With r2SCAN+U, we obtain for NiIr₂O₅ in #63 an average volume per atom of 11.2 Å³ per atom. With r2SCAN+U, we obtain for GeMo₂O₆ in #58 a magnetic moment of 0.00 μ_B/atom. Calculations on Ca₂MgI₆ in #162 with DFT (r2SCAN) yield a volumetric mass density of 4.17 g/cc, a formation energy with respect to competing phases of 75 meV/atom and a cohesion energy of 3.07 eV/atom. Calculations on Cd4BeO5 in I41/amd with DFT (r2SCAN) yield a volumetric mass density of 7.30 g/cc, a formation energy with respect to competing phases of 209 meV/atom and a cohesion energy of 3.62 eV/atom.